RPBE//rev-vdW-DF2 gives the reaction MoO(PhEt)* → Mo(PhEt)* + O* on Mo(321) precovered with 13.2 O per nm² (1.67 nm² cell, PhEt: ethylbenzene) (remark: the layer has a lower arrangement that the search missed; the barrier may be too high, as the path starts above the reactants' lowest state) an intrinsic activation energy of the surface step, from the adsorbed reactant of 1.56 eV. rev-vdW-DF2 gives SiHCl3(ads) → SiCl3(ads) + H(ads) on Si-terminated NbSi2(10-12), CH3O-precovered at 3.9 nm⁻² (1.53 nm² surface supercell) (remark: this method missed its lab check on clean surfaces' barriers; it may split as it lands; the saddle is mainly another motion than the bond's breaking) an intrinsic activation energy of the surface step, from the adsorbed reactant of 0.26 eV. r2SCAN+rVV10//rev-vdW-DF2 gives Ta(CH3)2(NH)Cl* → Ta(CH3)2Cl* + NH* on the N-terminated ε-TaN(10-11) surface (remark: the same calculation in rev-vdW-DF2 missed its lab check) an intrinsic activation energy of the surface step, from the adsorbed reactant of 0.81 eV. RPBE//rev-vdW-DF2 predicts that *CH3N(CH3)CH2CH2NCH2 → *CH3N(CH3)CH2CH2NCH + *H on Ni2Al3(10-11) (Al-terminated) has an intrinsic activation energy of the surface step, from the adsorbed reactant of 0.72 eV and a saddle-point energy with respect to the gaseous reactant of -1.00 eV. RPBE//rev-vdW-DF2 predicts that the reaction Ru(Me-amd)2(CO)2* → Ru(Me-amd)2(CO)* + CO* on Ru(0001) precovered with 5.0 O per nm² (1.59 nm² cell, Me-amd: N,N'-dimethylacetamidinate) (remark: the reactant is unbound in this method, so this means little) has an intrinsic activation energy of the surface step, from the adsorbed reactant of 0.47 eV. RPBE//rev-vdW-DF2 predicts that the reaction Al(C2H5)3* → Al(C2H5)2* + C2H5* on Al-terminated γ-TiAl(110) precovered with 8.8 Cl per nm² (1.37 nm² cell) (remark: the surface itself rearranges; the layer rearranges into a lower form than its reference; an adsorbed state may be short-lived; counts from the reactant's rearranged layer; the top may be too high, as its layer is in a higher form than the reactant's; the search may have missed a lower arrangement of the layer; may include a further rebuilding of the surface; the layer is metastable; the reactant is unbound in this method, so this means little) has an intrinsic activation energy of the surface step, from the adsorbed reactant of 0.53 eV. r2SCAN+rVV10//rev-vdW-DF2 predicts that RhO(hfac)* dissociation to RhO* + hfac* on the (100) face of rhodium (hfac: hexafluoroacetylacetonate) (remark: the same calculation in rev-vdW-DF2 missed its lab check; an earlier saddle may be higher) has an intrinsic activation energy of the surface step, from the adsorbed reactant of 0.55 eV. r2SCAN+rVV10//rev-vdW-DF2 gives the reaction Al(CH3CH(CH2)CH3)(dmap)* → Al(CH3CH(CH2)CH3)* + dmap* on Al-terminated NiAl(100) (dmap: 1-dimethylamino-2-propoxide) (remark: the same calculation in rev-vdW-DF2 missed its lab check; DFT didn't follow the whole path) an intrinsic activation energy of the surface step, from the adsorbed reactant of 0.93 eV. rev-vdW-DF2 gives the reaction W(CH3)6* → W(CH3)5* + CH3* on Si-terminated tetragonal WSi2(112) precovered with 4.8 CH3 per nm² (1.24 nm² surface supercell) (remark: this method missed its lab check on clean surfaces' barriers; the layer rearranges into a higher form than its reference, and a lower one may exist) an intrinsic activation energy of the surface step, from the adsorbed reactant of 1.13 eV, a saddle-point energy with respect to the gaseous reactant of 0.78 eV and a transition-state energy relative to that on the clean surface, both referenced to the gas phase of 1.26 eV. rev-vdW-DF2 gives SiH3CH3(ads) → CH3(ads) + SiH3(ads) on Si-terminated TiSi2(111) (C54 phase) precovered with 8.8×10¹⁴ Si atoms/cm² (1.36 nm² surface supercell) (remark: this method missed its lab check on clean surfaces' barriers) an intrinsic activation energy of the surface step, from the adsorbed reactant of 1.61 eV, a reverse activation barrier from the separately adsorbed products of 2.21 eV and a saddle-point energy with respect to the gaseous reactant of 1.31 eV. optB88-vdW//rev-vdW-DF2 predicts that the reaction Hf(N(CH3)2)3(Cp)* → Hf(N(CH3)2)3* + (Cp)* on Si-terminated HfSi(210) (axes b < c < a) (remark: the same calculation in rev-vdW-DF2 missed its lab check; DFT didn't follow the whole path) has an intrinsic activation energy of the surface step, from the adsorbed reactant of 0.46 eV and a saddle-point energy with respect to the gaseous reactant of -1.30 eV. r2SCAN+rVV10//rev-vdW-DF2 predicts that CHCC* → CCC* + H* on η2-CuAl(001) (Al/Cu-terminated, axis convention b < c < a) (remark: the same calculation in rev-vdW-DF2 missed its lab check) has an intrinsic activation energy of the surface step, from the adsorbed reactant of 2.34 eV.